{"compound": "SrAuVTe3", "space_group": "P21/m", "method": "r²SCAN+rVV10", "N(EF) with SOC [per eV per atom]": 0.59}
{"compound": "lead tin telluride (PbSnTe2)", "space_group": "R3m", "method": "r²SCAN+rVV10", "mean atoms-in-molecules (AIM) charge on Pb [e]": 0.67, "mean atoms-in-molecules (AIM) charge on Sn [e]": 0.70, "mean atoms-in-molecules (AIM) charge on Te [e]": -0.69}
{"compound": "bismuth copper selenide (BiCuSe2)", "space_group": "Pnma", "method": "r²SCAN+rVV10", "B/G ratio": 2.44, "longitudinal elastic wave velocity (vl) [km s⁻¹]": 3.30, "sound velocity vT (shear mode) [km s⁻¹]": 1.70, "Debye sound velocity vD [km s⁻¹]": 1.90, "Debye temperature TD [K]": 195, "minimal lattice thermal conductivity (k_min) [W m⁻¹ K⁻¹]": 0.44}
{"compound": "Zr-Ni-Al compound Zr3Ni6Al2", "space_group": "Im-3m", "method": "r2SCAN meta-GGA", "ΔEf [eV atom⁻¹]": -0.57}